Simulation summary

When the calcium vanadium nitride Ca3VN3 (Cmcm, No. 63) is calculated with SCAN+rVV10, the theoretical energy gap is 1.04 eV.
When the yttrium gallium scandium nitride Y4GaScN6 (C2/m, No. 12) is calculated with PET-OMat-S (machine-learned potential), the heat of formation is -1.43 eV/atom.
We ran PBEsol on Co5Pt4Ni (Pmmm) and found that its magnetic moment per atom is 1.11 μB/atom.
When the sodium terbium oxide NaTbO2 (C2/m, No. 12) (ordering with P2/m symmetry, 50% of pairs unlike) is calculated with SevenNet-0 (machine-learned potential), the V/N is 14.5 Å^3/atom.
When Sb2Ga2PAs3 (F-43m, No. 216) is calculated with PET-OMAD-S (machine-learned potential), the V/N is 27.1 Å^3/atom.
We ran HSEsol on Pb2Cu2Cr2TeS5 (Pm, No. 6) and found that its theoretical energy gap is 0.75 eV.
When KRuF6 (potassium hexafluororuthenate(V)) (R-3, No. 148) is calculated with PET-OMat-S (machine-learned potential), the c44 is 5.99 GPa, the νH is 0.328, the aggregate compressional wave velocity VP is 2.668 km s⁻¹, the transverse acoustic velocity vT in polycrystalline form is 1.350 km s⁻¹ and the Debye temperature from elastic wave velocities is 178.8 K.
We ran r²SCAN on intermetallic Mn4CoIr3 (I4/mmm, No. 139) and found that its N(E) within ~0.2 eV of EF is 0.620 states/eV per atom, its spin polarisation of the electronic states near the Fermi level is 90.21 %, its largest on-site spin moment is 3.521 μ_B and its atomic orbital magnetic moment (most magnetic element) is 0.069 μ_B.
We ran r²SCAN on SrNiPdGaSi (Pma2, No. 28) and found that its V/N is 17.9 Å^3/atom.
When intermetallic Fe2RuAl3 (P4/mmm, No. 123) is calculated with PBEsol+SOC, the N(E) within ~0.2 eV of EF is 0.860 states/eV per atom, the largest on-site spin moment is 1.475 μ_B and the maximum absolute m_orb over all atomic sites is 0.038 μ_B.
When intermetallic NbMnFeGa (P-43m, No. 215) is calculated with PBEsol, the minimum optical phonon frequency ω_min at the Γ point (imaginary modes negative) is 147.5 cm⁻¹.
We ran PET-OMat-S (machine-learned potential) on intermetallic CoNi5 (Cmmm, No. 65) and found that its shear modulus (VRH average) is 97.12 GPa, its modulus of elasticity (Hill average) is 250.2 GPa, its νH is 0.288, its aggregate compressional wave velocity VP is 6.004 km s⁻¹, its transverse acoustic velocity vT in polycrystalline form is 3.276 km s⁻¹ and its Debye temperature from elastic wave velocities is 492.5 K.